Simulation summary

A neutral N-on-C antisite defect (NC) (site 2 of 2) in monoclinic WTa4C2N3 (Cm, #8) (30-site supercell, all Δμ = 0 relative to the elemental phases) was studied in r²SCAN, where its formation energy equals -1.87 eV.